Simulation summary

PBE+D3(BJ) gives hafnium nitride chloride (HfNCl) (space group R3̄m, no. 166) a softest optical mode frequency at q = 0 (negative if unstable) of 106.8 1/cm, a direction-averaged optical dielectric constant of 5.166, an orientationally averaged refractive index in the long-wavelength limit of 2.273 and a n_e − n_o of -0.364.

PBE+D3(BJ) gives the indium bismuth selenide InBiSe (space group P3m1, no. 156) (+1.6% biaxial strain parallel to (0001)) a mean atomic volume of 27.9 A^3/atom.